Simulation summary

r²SCAN-D4//ωB97X-D3(BJ) run on electron-induced heterolytic cleavage MoCl₃(NH₂) → MoCl₂(NH₂)⁺ + Cl⁻ in the gas phase (remark: not checked against measurements) finished: thermochemical threshold energy at 0 K = 8.09 eV
CCSD(T)//ωB97X-D3(BJ) run on dissociative electron ionisation of an isolated MoOF molecule into MoF⁺, atomic oxygen and 2 outgoing electrons (remark: not checked against measurements; some of this molecule's thresholds have a large triples correction) finished: thermochemical threshold energy at 0 K = 14.63 eV
PBE0-D3(BJ)//ωB97X-D3(BJ) run on the gas-phase dissociative electron attachment e⁻ + AlCl3(NHMe2) → AlCl2(NHMe2) + Cl⁻ (remark: not checked against measurements) finished: thermochemical threshold energy at 0 K = 1.74 eV
r²SCAN-D4//ωB97X-D3(BJ) run on gas-phase dissociative electron attachment e⁻ + SnCl2(NEtMe) → SnCl2⁻ + NEtMe (remark: not checked against measurements) finished: thermochemical threshold energy at 0 K = -0.57 eV
r²SCAN-D4//ωB97X-D3(BJ) run on the gas-phase dissociative ionization e⁻ + RhF(OH) → RhF⁺ + OH + 2 e⁻ (remark: not checked against measurements) finished: thermochemical threshold energy at 0 K = 12.57 eV
r²SCAN-D4//ωB97X-D3(BJ) run on gas-phase dissociative electron attachment e⁻ + WCp(CO)(NO) → W(CO)(NO)⁻ + Cp (remark: not checked against measurements; a ground state's spin is unsure) finished: thermochemical threshold energy at 0 K = 3.08 eV
PBE0-D3(BJ)//ωB97X-D3(BJ) run on dissociative electron ionisation of an isolated Nb(O)H₂ molecule into Nb(O)H⁺, atomic hydrogen and 2 outgoing electrons (remark: not checked against measurements) finished: thermochemical threshold energy at 0 K = 10.42 eV
ωB97M-V//ωB97X-D3(BJ) run on gas-phase ion-pair formation e⁻ + Hf(MeCp)(NMe2) → Hf(MeCp)⁺ + NMe2⁻ + e⁻ (remark: not checked against measurements; a ground state's spin is unsure; spin-contaminated) finished: thermochemical threshold energy at 0 K = 9.26 eV